Computed values

cleavage of the CClBrI–I bond in gas-phase CClBrI2 / B2GP-PLYP-D3(BJ)//ωB97X-D3(BJ) (remark: not checked against measurements) / BDE at 0 K 1.65 eV